Simulation summary

r2SCAN meta-GGA run on a-InGaZnO4 model prepared by cooling at 3 K/ps, O atom (bonded to 1 Ga and 3 Zn; 2.80 Å from the defect) at an O vacancy holding one H (charge -1; as H on metal; the missing O was bonded to 2 In, 1 Ga and 1 Zn; nearest metals Zn at 1.7 Å, Ga at 1.7 Å, In at 2.0 Å, In at 2.3 Å and Zn at 3.2 Å) (remark: not checked against measurements; a learned potential made the glass; it may ionize in a larger cell; metals trap two of the electrons, and in HSE06 such forms are almost never as stable as charge +1; without the cell's charged background, about 0.2 eV higher per unit of positive charge; with the core hole its sign may differ) finished: initial-state ΔBE(O 1s) vs. the O mean in the defect-free film = 0.15 eV, initial-state O 1s core-level shift (CLS) from the same atom's binding energy in the pristine structure = -0.03 eV